Formula, Space group, Method, Net magnetic moment [μB/atom]
InLiSi₂O₆, Cc, r²SCAN, 0.0